Calculated properties

Q: What does r2SCAN+rVV10 give for a single Mo adatom on Ru(0001) with Mg in a quarter of its top layer (remark: not checked against measurements; the program warned about an electronic state; the slab's magnetism may be an artefact; the added element's arrangement is assumed)?
A: The adatom migration barrier for hopping in the most favourable direction is 2.422 eV.

Task: estimate the r2SCAN+rVV10 result for a Sn monomer on W(100) (remark: this method missed its lab check on barriers; the slab's magnetism may be an artefact).
Answer: adatom migration barrier for hopping in the most favourable direction 1.271 eV, hopping diffusion barrier along the second easiest direction 1.563 eV and adatom–substrate atom exchange barrier 1.882 eV

Q: What does RPBE give for a single W adatom on N-covered Cu(111) (θ_N = 0.25 ML) (remark: not checked against measurements; the adatom is metastable, as it's lower once it enters or rearranges the surface; it may sink or react before it hops; the added element's arrangement is assumed)?
A: The adatom migration barrier for hopping in the most favourable direction is 2.369 eV.

Task: estimate the r2SCAN+rVV10 result for a lone O adatom on the bare (010) face of NiSi (space group No. 62 in the Pnma setting, b shortest) (remark: this method missed its lab check on barriers; a lower route may have been missed; probably depends on the cell's size; the thin slab distorts; the surface is metastable, as it has a lower form).
Answer: adatom migration barrier for hopping in the most favourable direction 1.226 eV

Q: What does RPBE give for a Cu monomer on Mo(211) (remark: the same calculation in r2SCAN+rVV10 missed its lab check on barriers)?
A: The adatom migration barrier for hopping in the most favourable direction is 0.266 eV, the hopping diffusion barrier along the second easiest direction is 0.838 eV and the adatom–substrate atom exchange barrier is 1.542 eV.

Q: What does r2SCAN+rVV10 give for Si adatom (single, isolated) on monolayer h-BN (remark: this method missed its lab check on barriers)?
A: The adatom migration barrier for hopping in the most favourable direction is 0.431 eV.

Q: What does HSE06//r2SCAN+rVV10 give for Zr/anatase TiO2(101) (single adatom, bare surface) (remark: the same calculation in r2SCAN+rVV10 missed its lab check on barriers; the adatom is metastable, as it's lower once it enters or rearranges the surface; the program warned about an electronic state)?
A: The adatom migration barrier for hopping in the most favourable direction is 1.568 eV.

Task: estimate the rev-vdW-DF2 result for Al single adatom on one-layer WSe2, 3% biaxial stretch (remark: the same calculation in r2SCAN+rVV10 missed its lab check on barriers).
Answer: adatom migration barrier for hopping in the most favourable direction 0.278 eV

Q: What does RPBE give for a Zn monomer on Ag(111) (remark: the same calculation in r2SCAN+rVV10 missed its lab check on barriers)?
A: The adatom migration barrier for hopping in the most favourable direction is 0.038 eV.

Task: estimate the RPBE result for a single boron adatom on a bare TiC(100) surface (remark: the same calculation in r2SCAN+rVV10 missed its lab check on barriers).
Answer: adatom migration barrier for hopping in the most favourable direction 1.496 eV

Task: estimate the RPBE result for an Au monomer on Pd(100) (remark: the same calculation in r2SCAN+rVV10 missed its lab check on barriers; the slab's magnetism may be an artefact).
Answer: adatom migration barrier for hopping in the most favourable direction 0.508 eV and adatom–substrate atom exchange barrier 0.863 eV

Task: estimate the DFT (PBEsol) result for an isolated Co adatom on Ti(0001) under 1.5% biaxial tensile strain (remark: not checked against measurements; the adatom is metastable, as it's lower once it enters or rearranges the surface; functionals disagree on its spin).
Answer: adatom migration barrier for hopping in the most favourable direction 0.271 eV and adatom–substrate atom exchange barrier 0.829 eV

Q: What does r2SCAN+rVV10 give for a single Al adatom on Si(111), with one F on each top Si atom (remark: this method missed its lab check on barriers; may depend on the cell and k-mesh; an idealized termination)?
A: The adatom migration barrier for hopping in the most favourable direction is 0.032 eV.

Task: estimate the DFT (PBEsol) result for a single Al adatom on monolayer 1T-HfS2 (remark: the same calculation in r2SCAN+rVV10 missed its lab check on barriers).
Answer: adatom migration barrier for hopping in the most favourable direction 0.229 eV

Task: estimate the RPBE result for a single Au adatom on Rh(100) (remark: the same calculation in r2SCAN+rVV10 missed its lab check on barriers).
Answer: adatom migration barrier for hopping in the most favourable direction 0.467 eV

Task: estimate the HSE06//r2SCAN+rVV10 result for an individual chromium adatom on the surface of monolayer 1T-PtS2 (remark: the same calculation in r2SCAN+rVV10 missed its lab check on barriers).
Answer: adatom migration barrier for hopping in the most favourable direction 0.188 eV

Q: What does RPBE give for a single chlorine adatom on a bare ZrN(100) surface (remark: the same calculation in r2SCAN+rVV10 missed its lab check on barriers; the program warned about an electronic state)?
A: The adatom migration barrier for hopping in the most favourable direction is 0.260 eV.

Task: estimate the RPBE result for an Al monomer on Os(0001) (remark: the same calculation in r2SCAN+rVV10 missed its lab check on barriers).
Answer: adatom migration barrier for hopping in the most favourable direction 0.233 eV

Q: What does DFT (PBEsol) give for a N monomer on Ir(100) (remark: the same calculation in r2SCAN+rVV10 missed its lab check on barriers)?
A: The adatom migration barrier for hopping in the most favourable direction is 0.282 eV.

Q: What does RPBE give for a Mn monomer on Hf(0001) (remark: the same calculation in r2SCAN+rVV10 missed its lab check on barriers; the adatom is metastable, as it's lower once it enters or rearranges the surface; the slab's magnetism may be an artefact)?
A: The adatom migration barrier for hopping in the most favourable direction is 0.079 eV.

Q: What does r2SCAN+rVV10 give for a single Mn adatom on Au(111) under 3% of biaxial compression (remark: not checked against measurements; the adatom is metastable, as it's lower once it enters or rearranges the surface)?
A: The adatom migration barrier for hopping in the most favourable direction is 0.045 eV.

Q: What does r2SCAN+rVV10 give for an individual V atom on an uncovered TiN(100) substrate (remark: this method missed its lab check on barriers; the program warned about an electronic state)?
A: The adatom migration barrier for hopping in the most favourable direction is 0.403 eV.

Task: estimate the r2SCAN+rVV10 result for a Rh monomer on Pt(100) (remark: this method missed its lab check on barriers; functionals disagree on its spin).
Answer: adatom migration barrier for hopping in the most favourable direction 1.154 eV and adatom–substrate atom exchange barrier 0.487 eV

Task: estimate the r2SCAN+rVV10 result for a single O adatom on Zn(0001) (remark: this method missed its lab check on barriers).
Answer: adatom migration barrier for hopping in the most favourable direction 0.727 eV

Q: What does RPBE give for a single Co adatom on θ-TaN(0001), with a full layer of NH in the places of the next N (remark: the same calculation in r2SCAN+rVV10 missed its lab check on barriers; an idealized termination)?
A: The adatom migration barrier for hopping in the most favourable direction is 0.914 eV.

Q: What does DFT (PBEsol) give for a single Cu adatom on Al(111) with Sn in a quarter of its top layer (remark: not checked against measurements; the adatom is metastable, as it's lower once it enters or rearranges the surface; the added element's arrangement is assumed)?
A: The adatom migration barrier for hopping in the most favourable direction is 0.611 eV and the adatom–substrate atom exchange barrier is 0.407 eV.

Q: What does DFT (PBEsol) give for a single Co adatom on the Ta(110) surface whose outermost layer is one-quarter Mo (remark: not checked against measurements; functionals disagree on its spin; the added element's arrangement is assumed)?
A: The adatom migration barrier for hopping in the most favourable direction is 0.737 eV and the adatom–substrate atom exchange barrier is 1.069 eV.

Q: What does RPBE give for one adsorbed V atom on an Fe(100) substrate (remark: the same calculation in r2SCAN+rVV10 missed its lab check on barriers; a lower route may have been missed; functionals disagree on its spin)?
A: The adatom migration barrier for hopping in the most favourable direction is 0.382 eV.

Task: estimate the rev-vdW-DF2 result for a lone rhodium adatom on monolayer MoSe2 (remark: the same calculation in r2SCAN+rVV10 missed its lab check on barriers).
Answer: adatom migration barrier for hopping in the most favourable direction 0.822 eV

Q: What does r2SCAN+rVV10 give for a single Pd adatom on bare InP(110) (remark: this method missed its lab check on barriers; the adatom is metastable, as it's lower once it enters or rearranges the surface; it may sink or react before it hops; it lies within the top layers, so is no ordinary adatom)?
A: The adatom migration barrier for hopping in the most favourable direction is 0.178 eV and the hopping diffusion barrier along the second easiest direction is 0.989 eV.

Task: estimate the RPBE result for a single zirconium adatom on a bare TaC(100) surface (remark: the same calculation in r2SCAN+rVV10 missed its lab check on barriers).
Answer: adatom migration barrier for hopping in the most favourable direction 0.106 eV

Q: What does DFT (PBEsol) give for an In monomer on Zr(0001) (remark: the same calculation in r2SCAN+rVV10 missed its lab check on barriers)?
A: The adatom migration barrier for hopping in the most favourable direction is 0.082 eV.